DFT results

r²SCAN gives face-centered cubic Au(111) surface (9.4 Å film) (remark: doubtful: it includes the strain energy of another functional's geometry) a surface formation energy of 0.9 J/m². Experiment gives Au (Fm-3m) a mean surface energy of 1.4 J/m² (solid-vapor).
LDA gives γ-SnF2(001) surface (P4_12_12, #92) (8.2 Å film) (remark: doubtful: it includes the strain energy of another functional's geometry) a surface formation energy of 0.2 J/m².
SevenNet-0 (machine-learned potential) predicts that GaCuS2(11-20) surface (P3m1, #156) (5.6 Å film) has a surface formation energy of 0.3 J/m².
GGA-PBE gives Ag3Mg(100) surface (I4/mmm, #139) (4.1 Å film) (remark: doubtful: it includes the strain energy of another functional's geometry) a surface formation energy of 1.0 J/m².
WC predicts that the (100) surface of Co2NiSi6 (Immm) (3.8 Å film) (remark: doubtful: it includes the strain energy of another functional's geometry) has a surface formation energy of 1.8 J/m².
r2SCAN+SOC predicts that PdPtSi2(010) surface (Pmc2_1, #26) (6.0 Å film) has a surface formation energy of 2.1 J/m².
SevenNet-l3i5 (machine-learned potential) predicts that VSrN2(010) surface (P2_1/c, #14) (11.0 Å film) has a surface formation energy of 0.9 J/m².
GGA-PBE predicts that GaInS3(10-10) surface (R32, #155) (3.7 Å film) (remark: doubtful: it includes the strain energy of another functional's geometry) has a surface formation energy of 0.0 J/m².
GGA-PBE gives Ta2ZrC3(001) surface (Immm, #71) (4.8 Å film) a surface formation energy of 3.8 J/m².
RPBE+D3 predicts that AlInCu2O4(11-20) surface (R-3m, #166) (6.1 Å film) (remark: doubtful: it includes the strain energy of another functional's geometry) has a surface formation energy of 0.9 J/m².
PET-OMat-S (machine-learned potential) gives HfTiCN(110) surface (P4/mmm, #123) (4.5 Å film) a surface formation energy of 1.4 J/m².
PET-OMat-S (machine-learned potential) predicts that FeLaSi(100) surface (P4/nmm, #129) (16.2 Å film) has a surface formation energy of 1.2 J/m².
GGA-PBE gives Ag2GeS3(010) surface (Cmc2_1, #36) (10.4 Å film) (remark: doubtful: it includes the strain energy of another functional's geometry) a surface formation energy of 0.2 J/m².
GGA-PBE gives Ag2Au(0001) surface (P-3m1, #164) (14.5 Å film) a surface formation energy of 0.8 J/m².
optB86b-vdW predicts that Ta2N(110) surface (I4_1/amd, #141) (6.2 Å film) (remark: doubtful: it includes the strain energy of another functional's geometry) has a surface formation energy of 3.4 J/m².
LDA predicts that Al2GaCa3Sb(100) surface (Imm2, #44) (4.3 Å film) (remark: doubtful: it includes the strain energy of another functional's geometry) has a surface formation energy of 0.9 J/m².
GGA-PBEsol gives SrNaAs(10-10) surface (P-62m, #189) (13.5 Å film) a surface formation energy of 0.7 J/m².
PBE+D3(BJ) predicts that ZnHgS2(11-20) surface (R3m, #160) (4.0 Å film) (remark: doubtful: it includes the strain energy of another functional's geometry) has a surface formation energy of 0.4 J/m².
GGA-PBE gives ZrO2(100) surface (P4_2/nmc, #137) (7.2 Å film) (remark: doubtful: it includes the strain energy of another functional's geometry) a surface formation energy of 1.0 J/m². Experiment gives ZrO2 (tetragonal, P42/nmc) a mean surface energy of 0.9 J/m² (nanostructure, surface enthalpy, nanocrystalline samples, area from XRD crystallite size, oxide melt solution calorimetry).
r²SCAN gives the (010) surface of Al5P2As2Sb (Imm2) (4.0 Å film) a surface formation energy of 0.7 J/m².
MACE-MPA-0+D3(BJ) (machine-learned potential) gives TaGaSr2O6(100) surface (I4/m, #87) (5.5 Å film) a surface formation energy of 1.2 J/m².
GGA-PBEsol predicts that CuNiCo(010) surface (Imm2, #44) (8.8 Å film) has a surface formation energy of 2.4 J/m².
GGA-PBEsol gives MoNb(100) surface (Cmmm, #65) (6.4 Å film) a surface formation energy of 3.5 J/m².
GGA-PBEsol predicts that Al3Pt2Nb(110) surface (Pmc2_1, #26) (11.2 Å film) (remark: doubtful: it includes the strain energy of another functional's geometry) has a surface formation energy of 2.0 J/m².
GGA-PBEsol predicts that the (11-20) surface of Ti4C3N (R-3m) (4.5 Å film) has a surface formation energy of 3.9 J/m².
PET-OMat-S (machine-learned potential) predicts that SnNa4S4(001) surface (P-42_1c, #114) (13.9 Å film) has a surface formation energy of 0.3 J/m².
PBEsol+D3(BJ) gives fcc Cu(001) surface (5.5 Å film) (remark: doubtful: it includes the strain energy of another functional's geometry) a surface formation energy of 2.9 J/m². Experimentally, Cu (Fm-3m) has a mean surface energy of 1.65 J/m² (solid-vapour).
GGA-PBE predicts that TiZrC2(11-20) surface (R-3m, #166) (9.6 Å film) (remark: doubtful: it includes the strain energy of another functional's geometry) has a surface formation energy of 3.2 J/m².
SevenNet-l3i5 (machine-learned potential) gives Al3NiPtTi(010) surface (Amm2, #38) (3.9 Å film) a surface formation energy of 1.4 J/m².
GGA-PBEsol gives TaGe2(001) surface (Fddd, #70) (11.1 Å film) a surface formation energy of 1.7 J/m².
GGA-PBEsol predicts that the (111) surface of PbF2 (Fm-3m) (6.8 Å film) has a surface formation energy of 0.2 J/m².
PBEsol+D3 gives the (100) surface of Hg5Se4Te (I-4m2) (6.6 Å film) a surface formation energy of 0.4 J/m².